DFT results

| Crystal | System | Method | Remark | Result |
|---|---|---|---|---|
| an O vacancy in a stack of amorphous SiO2 between Mo(110) electrodes with 1.8 more O per nm² | 1.7 Å from the electrode's outer plane at interface 1, at a site bonded to 2 Mo + 1 Si, 8.9×10¹³ per cm² | r2SCAN | one site in one model; only metastable here; includes a wider rearrangement of the stack; only its sign was checked against measurements | ΔΦ_B,n (> 0 when the effective work function increases) 0.14 eV |
| interstitial Cu in amorphous WSi₂ | seeded in the largest open-volume sites and relaxed, site-averaged | PBEsol on r²SCAN geometries | not checked against measurements; a learned potential made the glass | E_sol vs. bulk Cu -0.10 eV |
| amorphous Ta2O5 with 4.7 OH per nm² | reaction O-H* + MoO2Cl2 → O-MoO2Cl* + HCl, 1.27 nm² cell | ωB97M-V//r²SCAN+rVV10 | r2SCAN+rVV10 missed its lab check on barriers; a higher saddle may lie on the way; a lower path may exist; a proton moves first, over the path's highest saddle; one patch of a glass that a learned potential made; other bonds change too; the slab has a lower form | transition-state energy (relative to the separated reactants, after a proton's move) -1.12 eV |
| the reaction Al(CH3)3* + RhF6* → Al(CH3)3F* + RhF5* on Al/Rh-terminated RhAl(110) | - | optB88-vdW//rev-vdW-DF2 | this method puts whole depositions too far uphill | ΔE_r (each adsorbed species calculated separately) -3.64 eV |